Computed values

When a sheet of Ge4SeS3 is calculated with PET-OMAD-S (machine-learned potential), the energy of mixing from GeSe and GeS as such sheets is 5.218 meV/atom.
When a sheet of Ge4Se3S is calculated with HSE06 hybrid DFT (remark: doubtful: it includes the strain energy of another functional's geometry), the energy of mixing from GeSe and GeS as such sheets is 0.057 meV/atom.
When a sheet of Ge2SeS is calculated with DFT (PBEsol) (remark: doubtful: it includes the strain energy of another functional's geometry), the energy of mixing from GeSe and GeS as such sheets is 5.236 meV/atom.